Simulation summary

We ran r2SCAN on Ti2AgC (#164) and found that its shear modulus is 74 GPa and its Young's modulus is 186 GPa.
When PbAsO2Cl (#19) is calculated with r2SCAN, the shear modulus is 14 GPa and the Young's modulus is 35 GPa.
When Ta3S2 (#39) is calculated with r2SCAN, the shear modulus is 76 GPa and the Young's modulus is 191 GPa.
When Sc4Zr9S24 (P-31m) is calculated with r2SCAN+rVV10, the shear modulus is 26 GPa and the Young's modulus is 64 GPa.
When LaReOsSi2 (#119) is calculated with r2SCAN, the shear modulus is 59 GPa and the Young's modulus is 155 GPa.
When calcium nitride (Ca3N2) (#12) is calculated with r2SCAN, the shear modulus is 33 GPa and the Young's modulus is 85 GPa.
We ran r2SCAN on Li5AuO4 (#12) and found that its shear modulus is 44 GPa and its Young's modulus is 112 GPa.
When CsLa4As2Te3 (R-3m) is calculated with r2SCAN, the shear modulus is 25 GPa and the Young's modulus is 63 GPa.
When CsHf2N3 (I4/mmm) is calculated with r2SCAN, the shear modulus is 76 GPa and the Young's modulus is 195 GPa.
When Ni5Pt6 (P1) is calculated with r2SCAN, the shear modulus is 80 GPa and the Young's modulus is 215 GPa.
When Se8S (#5) is calculated with r2SCAN+rVV10, the shear modulus is 11 GPa and the Young's modulus is 28 GPa.
We ran r2SCAN+rVV10 on PtTe3 (#164) and found that its shear modulus is 26 GPa and its Young's modulus is 67 GPa.
We ran r2SCAN on LiCuMgSiO4 (#7) and found that its shear modulus is 40 GPa and its Young's modulus is 108 GPa.
We ran r2SCAN on Zr6ON6 (#156) and found that its shear modulus is 124 GPa and its Young's modulus is 315 GPa.
When MgZnBe2Te4 (#7) is calculated with r2SCAN, the shear modulus is 26 GPa and the Young's modulus is 68 GPa.
When Mg6Ni13Rh3Si7 (R3m) is calculated with r2SCAN, the shear modulus is 81 GPa and the Young's modulus is 208 GPa.
We ran r2SCAN on HfCoSi (#62) and found that its shear modulus is 106 GPa and its Young's modulus is 266 GPa.
We ran r2SCAN on ScTiSb (#129) and found that its shear modulus is 48 GPa and its Young's modulus is 124 GPa.
When KSc3O5 (Cmcm) is calculated with r2SCAN+rVV10, the shear modulus is 72 GPa and the Young's modulus is 183 GPa.
We ran r2SCAN on BeSiN2 (Pmc21) and found that its shear modulus is 192 GPa and its Young's modulus is 456 GPa.
When Zr3Al2Si (#70) is calculated with r2SCAN, the shear modulus is 72 GPa and the Young's modulus is 180 GPa.
We ran r2SCAN+rVV10 on K2ZnZrSe3S (Pm) and found that its shear modulus is 22 GPa and its Young's modulus is 57 GPa.
We ran r2SCAN on ThFe4P12 (#204) and found that its shear modulus is 151 GPa and its Young's modulus is 349 GPa.
When Hf2O3Se (#129) is calculated with r2SCAN+rVV10, the shear modulus is 91 GPa and the Young's modulus is 230 GPa.